Simulation summary

When the gas-phase dissociation TiF3(OH)⁺ → TiF2(OH)⁺ + F is calculated with ωB97M-V//ωB97X-D3(BJ) (remark: not checked against measurements), the dissociation energy at 0 K is 2.25 eV.
When the dissociation of gaseous RuHF⁺ into RuF and H⁺ is calculated with ωB97M-V//ωB97X-D3(BJ) (remark: not checked against measurements; unsure, as CCSD(T) disagrees), the dissociation energy at 0 K is 7.11 eV.
When gas-phase cleavage of the parent ion WH2F2⁺ into the fragment ion WHF2⁺ and atomic H is calculated with ωB97M-V//ωB97X-D3(BJ) (remark: not checked against measurements), the dissociation energy at 0 K is 2.90 eV.
When the gas-phase dissociation SnOBr2⁺ → SnOBr + Br⁺ is calculated with ωB97M-V//ωB97X-D3(BJ) (remark: not checked against measurements), the dissociation energy at 0 K is 4.44 eV.
We ran ωB97M-V//ωB97X-D3(BJ) on the gas-phase dissociation GaFCl⁺ → GaCl⁺ + F (remark: not checked against measurements) and found that its dissociation energy at 0 K is 4.30 eV.
We ran ωB97M-V//ωB97X-D3(BJ) on the gas-phase dissociation SnH3Me⁺ → SnH2Me⁺ + H (remark: not checked against measurements) and found that its dissociation energy at 0 K is 0.82 eV.
When the dissociation of gaseous AsOF⁺ into AsO and F⁺ is calculated with ωB97M-V//ωB97X-D3(BJ) (remark: not checked against measurements), the dissociation energy at 0 K is 11.04 eV.
When the gas-phase dissociation InMe2(StBu)⁻ → InMe(StBu) + CH3⁻ is calculated with ωB97M-V//ωB97X-D3(BJ) (remark: not checked against measurements), the dissociation energy at 0 K is 3.22 eV.